Computed values

Within DD-PBE0 on HSE06 geometries, an O vacancy defect paired with the H interstitial in zircon-type ZrSiO₄ (charge 0, spin 1/2, about Cs symmetry, nucleus: Zr with 7 O at 2.14 to 2.29 Å, with the most spin) (remark: not checked against measurements; this charge is never the stable one) is found to have a quadrupole interaction constant eQV_zz/h for zirconium-91 of 12.9 MHz.

Si incorporated on the Zr sublattice paired with Ti incorporated on the Zr sublattice in monoclinic zirconia (space group P2₁/c) (charge +1, spin 1/2, about C1 symmetry, nucleus: Zr with 7 O at 2.04 to 2.27 Å, 2.24 Å from the atom with the most spin) was studied in DD-PBE0 on HSE06 geometries (remark: a lower, rearranged state exists), where its quadrupole interaction constant eQV_zz/h for zirconium-91 equals 19.7 MHz and its spin-up minus spin-down electron count in the atom's Voronoi cell equals -0.003 electrons.

Within HSE06, F incorporated on the O sublattice paired with N incorporated on the O sublattice in ordered Hf₀.₅Zr₀.₅O₂ (space group Pc) (polar orthorhombic phase, Hf and Zr in alternate (001) planes, charge +1, spin 1/2, on the O site with 1 Hf and 2 Zr at a mean 2.11 Å and the O site with 2 Hf and 1 Zr at a mean 2.11 Å, about C1 symmetry, nucleus: Zr with 6 O at 2.03 to 2.30 Å and 1 N at 2.22 Å, 2.22 Å from the atom with the most spin) (remark: this charge is never the stable one; the sign means little, as η is near 1) is found to have a quadrupole interaction constant eQV_zz/h for zirconium-91 of 16.6 MHz and a η of 0.94.

Within PBEsol on HSE06 geometries, Zr incorporated on the Hf sublattice paired with Zr incorporated on the Hf sublattice in orthorhombic hafnium oxide (HfO₂) (space group Pca2₁) (charge -1, spin 1/2, about C1 symmetry, nucleus: Zr with 7 O at 2.08 to 2.27 Å, part of the defect and with the most spin) (remark: not checked against measurements; the electron may be partly the host's own) is found to have a quadrupole interaction constant eQV_zz/h for zirconium-91 of 25.7 MHz.

N incorporated on the O sublattice paired with Zr incorporated on the La sublattice in hexagonal lanthanum oxide (space group P3̄m1) (charge +3, spin 1/2, on the O site with 4 La at a mean 2.39 Å, about C1 symmetry, nucleus: Zr with 5 O at 2.08 to 2.17 Å and 1 N at 2.25 Å, part of the defect, 2.25 Å from the atom with the most spin) was studied in DD-PBE0 on HSE06 geometries, where its quadrupole interaction constant eQV_zz/h for zirconium-91 equals -35.4 MHz and its spin-up minus spin-down electron count in the atom's Voronoi cell equals -0.002 electrons.

Within DD-PBE0 on HSE06 geometries, Hf incorporated on the Al sublattice paired with Zr incorporated on the Al sublattice in aluminum nitride (AlN) (charge -1, spin 1/2, about Cs symmetry, nucleus: Zr with 5 N at 2.11 to 2.67 Å, part of the defect and with the most spin) (remark: not checked against measurements; the sign means little, as η is near 1) is found to have a quadrupole interaction constant eQV_zz/h for zirconium-91 of 26.9 MHz.

Within DD-PBE0 on HSE06 geometries, Hf on Y's site next to Zr on Y's site in cubic Y2O3 (space group Ia-3) (charge +1, spin 1/2, on the Y site with 6 O at a mean 2.28 Å and the Y site with 6 O at a mean 2.28 Å, about C1 symmetry, nucleus: Zr with 6 O at 2.11 to 2.26 Å, part of the defect and with the most spin) (remark: not checked against measurements) is found to have a quadrupole interaction constant eQV_zz/h for zirconium-91 of -26.5 MHz.

Ga incorporated on the Si sublattice paired with Zr incorporated on the Si sublattice in alpha-quartz silica (space group P3₂21) (charge 0, spin 1/2, about C1 symmetry, nucleus: Zr with 4 O at 1.90 to 2.05 Å, part of the defect, 2.05 Å from the atom with the most spin) was studied in HSE06 (remark: HSE06, which gave the structure, may spread the hole too far), where its quadrupole interaction constant eQV_zz/h for zirconium-91 equals 21.5 MHz, its η equals 0.64, its spin-up minus spin-down electron count in the atom's Voronoi cell equals -0.006 electrons, its net s-electron spin within the atom's projector augmented-wave sphere equals -0.001 electrons, its integrated p spin density inside the atomic PAW sphere equals 0.002 electrons and its d-projected spin magnetization within the atom's PAW sphere equals -0.010 electrons.